Simulation summary

1. C2H2 on a distorted clean cubic TaN(100) surface, coverage 0.65 × 10¹⁴ cm⁻², molecular state: vdW-DF2 (remark: the thin slab distorts; the surface is metastable, as it has a lower form; a bond of the surface opens) shortest C-Ta bond length between adsorbate and surface 2.18 Å